DFT results

With r2SCAN, we obtain for Al3 As3 In2 N1 Sb1 in Cm, #8 an avg. NN distance (Al) of 2.156 angstrom and an avg. NN distance (In) of 2.412 angstrom.
Calculations on Al1 As2 In3 N1 P1 in Pmm2, #25 with r2SCAN yield an avg. NN distance (Al) of 2.385 angstrom.
Calculations on Al5 As4 Ga1 N2 in Cm, #8 with r2SCAN yield an avg. NN distance (Al) of 2.055 angstrom.